Simulation summary

Within DFT-r2SCAN, Rb4Nd3ErO8 [R-3m, rhombohedral] is found to have a shortest Er–O bond length of 2.32 Å, a shortest Nd–O bond length of 2.40 Å and a shortest Rb–O bond length of 2.93 Å. Within DFT-HSE06, Cs3BiCl6 (cesium hexachlorobismuthate(III)) [C2/c, monoclinic] is found to have a calculated E_g^dir of 4.67 eV, a calculated band gap including spin-orbit coupling of 3.70 eV and a calculated E_g^dir (with SOC) of 3.72 eV. Cu2Mn3O8 [C2] was studied in r2SCAN+U, where its main component V_zz of the EFG tensor at Cu equals -16.6 ×10²¹ V/m², its EFG asymmetry (Cu) equals 0.33, its magnitude of the Cu quadrupole coupling constant equals 88.3 MHz and its highest pure quadrupole resonance frequency of copper equals 44.9 MHz. Be2Br3Cl [Cm, monoclinic] was studied in r2SCAN+rVV10, where its E_form equals -1.3 eV atom⁻¹. Zr2TiIr9 [P4/mmm, tetragonal] was studied in DFT-r2SCAN (remark: metallic, and in good metals electrons carry most of the heat), where its Pugh's ratio B/G equals 1.77, its compressional wave velocity equals 5.39 km s⁻¹, its shear sound velocity equals 3.06 km s⁻¹, its v_m equals 3.40 km s⁻¹, its characteristic Debye temperature Θ equals 410 K and its glass limit of κ_lat equals 1.0 W/(m K). Within DFT-r2SCAN, Ti3Fe4Si4 [Immm, orthorhombic] is found to have a maximum ρλ over the transport axes of 29.1 ×10⁻¹⁶ Ω m². Nd(HCO2)3 (neodymium formate) [R3m, rhombohedral] was studied in DFT-r2SCAN, where its 11 component of the elastic stiffness tensor in Voigt notation equals 136 GPa, its 12 component of the elastic stiffness tensor in Voigt notation equals 70.2 GPa, its 13 component of the elastic stiffness tensor in Voigt notation equals 53.5 GPa, its 33 component of the elastic stiffness tensor in Voigt notation equals 129 GPa, its 44 component of the elastic stiffness tensor in Voigt notation equals 32.6 GPa and its 14 component of the elastic stiffness tensor in Voigt notation equals -9.5 GPa. CsCeHgS3 [Cmcm] was studied in r2SCAN+rVV10, where its electron effective mass along the a axis equals 0.33 mₑ, its electron effective mass along the c axis equals 0.35 mₑ and its m_e*[010] equals 0.64 mₑ. Within DFT-r2SCAN, KAsP2O8 [R-3, rhombohedral] is found to have a convex hull distance ΔE_hull of 0.0 meV per atom, an E_coh per atom of 4.82 eV atom⁻¹ and a theoretical density of 3.23 g/cm^3. Within DFT-r2SCAN, SrSbO2F [P2_1/m, monoclinic] is found to have a magnitude of the Sb quadrupole coupling constant of 534 MHz, a highest pure quadrupole resonance frequency of antimony of 154 MHz, a main component V_zz of the EFG tensor at F of 0.78 ×10²¹ V/m² and an EFG asymmetry (F) of 0.65. RbCuTeBr6 [C2] was studied in r2SCAN+rVV10, where its shortest Cu–Br bond length equals 2.38 Å, its shortest Te–Br bond length equals 2.69 Å and its shortest Rb–Br bond length equals 3.40 Å. Within DFT-r2SCAN, CaPt2B2C [I4/mmm, tetragonal] is found to have a CIELAB lightness L* of 74, an a* of 0.00, a CIELAB b* of 1 and a chroma in the CIE L*a*b* colour space of 1. C14H16CoN6O4S2 [P-1] was studied in r2SCAN+rVV10 shifted to the HSE06 gap, where its refractive index in the long-wavelength limit equals 1.73, its high-frequency dielectric constant equals 3.00, its real refractive index (589 nm) equals 1.76, its long-wavelength Δn equals 0.188, its refractive-index anisotropy at 589 nm equals 0.204 and its V_d equals 33. NiCuAl2 [Fm-3m] was studied in DFT-r2SCAN, where its interband ε_2 at 0.5 eV equals 9.1, its interband ε_2 at 0.75 eV equals 2.6, its interband ε_2 at 1 eV equals 2.0, its interband ε_2 at 1.25 eV equals 3.8, its interband ε_2 at 1.5 eV equals 5.7 and its interband ε_2 at 2 eV equals 26. Within DFT-r2SCAN, Th7Fe3 [P6_3mc, hexagonal] is found to have a plasma energy of 1.82 eV, an rms Fermi velocity ⟨v_F²⟩^(1/2) of 1.75 ×10⁵ m/s, a product of resistivity and mean free path of 28.3 ×10⁻¹⁶ Ω m², a min. plasma freq. of 1.61 eV, an ω_p,max of 1.92 eV and a resistivity × MFP along the best axis of 26.6 ×10⁻¹⁶ Ω m². Zn2Ga4Al5 [P-1, triclinic] was studied in DFT-r2SCAN, where its number of electrons in occupied 3p states per Al atom equals 2.2 and its occupied Al 3p band center relative to the Fermi level equals -4.53 eV. Within r2SCAN+U+rVV10 shifted to the HSE06 gap, Sr3VBr8 [C222] is found to have a photon energy at which the direct absorption coefficient reaches 1 μm⁻¹ of 5.26 eV, a calculated excess of the optical onset over the energy gap of 1.04 eV, a photon energy at which the direct absorption coefficient reaches 10 μm⁻¹ of 6.29 eV, a direct absorption coefficient at 589 nm of 0.00 per μm and a theoretical maximum power conversion efficiency of a 0.5 μm thick solar cell from direct absorption of 0.0 %. Sr2AgGa3 [Pmm2, orthorhombic] was studied in DFT-r2SCAN, where its mean Sr Bader volume equals 20.6 Å³, its mean Ag Bader volume equals 30.2 Å³ and its mean Ga Bader volume equals 28.1 Å³. elpasolite Cs2KAlF6 was studied in DFT-r2SCAN, where its mean net atomic charge of Cs from Bader analysis equals 0.92 e, its mean net atomic charge of K from Bader analysis equals 0.89 e, its mean net atomic charge of Al from Bader analysis equals 2.63 e and its mean net atomic charge of F from Bader analysis equals -0.89 e. AmCm3Zr4O14 [R-3m] was studied in DFT-r2SCAN, where its number of electrons in occupied 6d states per Am atom equals 1.1, its DOS-weighted average of E − E_VBM over occupied Am 6d states equals -4.49 eV, its number of electrons in occupied 5f states per Am atom equals 6.3, its DOS-weighted average of E − E_VBM over occupied Am 5f states equals -0.65 eV, its Cm 6d electron count per atom (filled states) equals 1.1 and its center of gravity of occupied Cm 6d states relative to the valence band edge E_v equals -4.43 eV. Sc8CoZn2 [C2/m] was studied in DFT-r2SCAN, where its Fermi-level DOS projected onto Sc 3d orbitals (per eV per Sc atom) equals 0.60, its Fermi-level DOS projected onto Co 3d orbitals (per eV per Co atom) equals 0.35 and its Fermi-level DOS projected onto Zn 3d orbitals (per eV per Zn atom) equals 0.013. C15H10N2OS [P-1, triclinic] was studied in r2SCAN+rVV10, where its electron effective mass at 4° from [1−10] equals 2.5 mₑ, its electron effective mass at 14° from [110] equals 5.5 mₑ and its electron effective mass along a direction 11° from the reciprocal axis c* equals 16 mₑ. Within DFT-r2SCAN, KNO2 [Cm] is found to have a mean K Bader volume of 20.7 Å³, a mean N Bader volume of 13.6 Å³ and a mean O Bader volume of 18.0 Å³. ZrPd5Au2 [Pbam, orthorhombic] was studied in DFT-r2SCAN, where its shortest Zr–Pd bond length equals 2.73 Å and its shortest Pd–Au bond length equals 2.79 Å.